When a neutral Te vacancy (V_Te) in MnTe in #164 (36-atom cell, Mn-rich growth conditions) is calculated with PBEsol, the formation energy E_f is 2.12 eV.
When a TiSi(100) slab in #65 (9.1-Å-thick slab) is calculated with PBEsol, the vacuum work function is 3.93 eV.
We ran TPSS on a neutral Sn vacancy (V_Sn) in ordered Sn₀.₁₂₅Si₀.₃₇₅Ge₀.₅ in #215 (32 atoms per supercell, pure elements as reference) (remark: doubtful: it includes the strain energy of another functional's geometry) and found that its formation energy E_f is 2.19 eV.
We ran SevenNet-l3i5 (machine-learned potential) on CoNiAl2 in P4/mmm and found that its V/N is 11.9 Å³ per atom.
When O-site N (N_O) (next to 6 Mg) in ordered Mg₀.₇₅Zn₀.₂₅O in #166 (1 of 36 replaced) is calculated with PBE, the total spin moment per cell is 1 μB and the maximum local spin moment is 0.559 μB.
We ran PBEsol on a Ta₂NbWMo₂(010) slab in #35 (4.6-Å-thick slab) and found that its N(E) within ~0.2 eV of E_F is 1.258 states/eV per atom.
We ran LDA (VWN) on a NiSi₂(111) slab in #225 (12.6-Å-thick slab) and found that its N(E) within ~0.2 eV of E_F is 0.331 states/eV per atom.
When a neutral Hf vacancy (V_Hf) in YHfFe₄ in #216 (24 atoms per supercell, pure elements as reference) is calculated with MACE-MPA-0 (machine-learned potential), the formation energy E_f is 1.94 eV.
When an AgCu(001) slab in #12 (4.3-Å-thick slab) is calculated with PBEsol (remark: doubtful), the vacuum work function is 4.65 eV.
We ran r2SCAN on a Rb₂Pd₃Se₄(010) slab in #70 (8.5-Å-thick slab) and found that its surface energy γ is 0.79 J/m^2.
When a ZrSiC₂(11-20) slab in #160 (8.2-Å-thick slab) is calculated with PBE (remark: doubtful: it includes the strain energy of another functional's geometry), the surface energy γ is 1.36 J/m^2.
We ran HSE06@PBE on a TaNbO₅(010) slab in #11 (7.7-Å-thick slab) and found that its IP is 7.74 eV.